Computed values

WOI2 [Pm] was studied in r²SCAN+rVV10, where its crystal density equals 6.65 g/cc, its decomposition energy (negative if stable) equals 245 meV atom⁻¹ and its E_coh equals 4.22 eV/atom. Within r²SCAN+rVV10, Ni2TeS2 [P-1] (remark: the magnetic order is undecided) is found to have a largest atomic magnetic moment of 0.60 Bohr magnetons, a saturation magnetisation μ_0M_s of 0.04 T, an unsigned degree of spin polarisation at EF of 18 % and an energy by which FM order is favored over the best competing order of 2 meV per magnetic atom. Within r²SCAN+rVV10, Y2Mn3P4 [C2/m] is found to have a crystal density of 4.29 g/cc, a decomposition energy (negative if stable) of 57 meV atom⁻¹, an E_coh of 4.80 eV/atom and a DOS at EF of 0.08 per eV per atom. Within r²SCAN, VAs [Cmcm] is found to have an average volume per atom of 16.4 A^3/atom. Cs2Ca5ClF11 [Cmmm] was studied in TASK, where its calculated electronic band gap equals 7.53 eV. Experiment gives SrAl2Si2O8 (phase not stated) a density of 3.12 g/cm³. Within r²SCAN, SrAl2Si2O8 [P-4] is found to have a crystal density of 2.78 g/cc, a decomposition energy (negative if stable) of 84 meV atom⁻¹ and an E_coh of 6.33 eV/atom. AlZrMoS5 [I-4m2] was studied in r²SCAN+rVV10, where its formation enthalpy equals -1.34 eV/atom. Within r²SCAN, a (11-20) slab of KLaAg6Sc3TaO12 [P312] is found to have an ionisation energy of 5.24 eV. BaMn3FeF11 [P63] was studied in r²SCAN, where its net magnetization equals 0.62 μB per atom. Within r²SCAN+D4, GeBi2Se [I4/mmm] is found to have a net magnetization of 0.00 μB per atom. Experiment gives FeS (phase not stated) a formation enthalpy of -0.4926 eV/atom (298 K). Within r²SCAN+rVV10, FeS [I-4m2] is found to have a formation enthalpy of -0.48 eV/atom. Zn3TiO5 [Pc] was studied in r²SCAN, where its average volume per atom equals 11.1 A^3/atom. Mg2Sc2O5 [P2/m] was studied in r²SCAN, where its average volume per atom equals 11.3 A^3/atom. Within r²SCAN, ZrCo4Cd [F-43m] is found to have a net magnetization of 0.97 μB per atom. Within r²SCAN+rVV10, Na3AgPd2Te4 [Pmn21] is found to have a shear modulus of 12 GPa and a Young's modulus of elasticity of 32 GPa. InHfSbS5 [Pnma] was studied in r²SCAN+rVV10, where its crystal density equals 5.36 g/cc, its decomposition energy (negative if stable) equals 25 meV atom⁻¹ and its E_coh equals 4.44 eV/atom.